Calculations on the etch step (*O)2(*SiF)SiF + F(g) → (*O)(*SiF)SiF2 + *O• (F• breaking the Si-O back bond, from the Si side; O inserted in two of its back bonds) on dimer-reconstructed Si(100)-(2×1) surface with each dimer atom capped by one F (lateral cell area of 1.18 nm²) with r2SCAN+rVV10 (remark: other bonds change too) yield a bond distance of the new Si–F bond in the final state of 1.58 Å.

Calculations on the etch step (*N)2(*NH)SiH + HF(g) → (*N)2SiHF···*NH2 (HF adding across the Si-N back bond (to *NH)) on β-Si3N4(0001) with 6.0 NH2 and 6.0 NH per nm² (1.50 nm² cell) with r2SCAN+rVV10 yield a bond length d_Si–F in the product for the bond formed in the reaction of 1.72 Å and a bond length d_N–H in the product for the bond formed in the reaction of 1.03 Å.

Calculations on the etch step (*O)3Si(CH3) + HF(g) + H2O(g) → (*O)2SiF(CH3) + *OH + H2O(g) (HF breaking the Si-O back bond, with H2O as the proton's relay) on a-SiO2 (4.1 Si-CH3/nm²) (scission of the 1.66 Å bond at the Si with starting bonds Si-O 1.61, 1.64, 1.66 Å and Si-C 1.84 Å, in-plane cell area 1.45 nm²) with r2SCAN+rVV10 (remark: may include the release of crowding strain; one patch of a glass that a learned potential made; one site of one small amorphous model) yield a bond length d_Si–F in the product for the bond formed in the reaction of 1.59 Å and a bond length d_O–H in the product for the bond formed in the reaction of 0.96 Å.

With r2SCAN+rVV10, we obtain for the etch step (*GeH)(*Si)2SiF + HF(g) + H2O(g) → (*Si)2SiF2 + *GeH2 + H2O(g) (HF breaking the Si-Ge dimer bond, with H2O as the proton's relay) on H-terminated Si0.5Ge0.5(100)-(2×1) with one H per dimer atom (reactant geometry at Si: r(Si–F) = 1.62, r(Si–Si) = 2.35 and 2.36, r(Si–Ge) = 2.46 Å, scissile bond 2.46 Å, A_cell = 1.22 nm²) (remark: one random arrangement of the alloy) a bond length d_Si–F in the product for the bond formed in the reaction of 1.60 Å and a bond length d_Ge–H in the product for the bond formed in the reaction of 1.52 Å.